Calculated properties

r²SCAN+rVV10 gives O<sub>2</sub> adsorbed on α-Al<sub>2</sub>O<sub>3</sub>(0001) fluorinated to 5.1 terminal (μ1) F and 5.1 bridging F per nm² (molecular adsorbate, areal density 0.73 nm⁻²) a shortest nonbonded distance from adsorbate O to surface Al of 3.04 Å and a largest change in O-O bond length on adsorption of -0.002 Å.